Simulation summary

| Crystal | Space group | Theory | Bulk modulus [GPa] |
|---|---|---|---|
| orthorhombic Fe5Ga | Cmmm | HSE06 | 130 |
| tetragonal AlGaLiNaS4 | I-4 | PBE0 | 44 |
| trigonal Cu2Ga2MgSc | P-3m1 | PBEsol | 85 |
| rhombohedral BrHILa | R3m | rVV10 | 27 |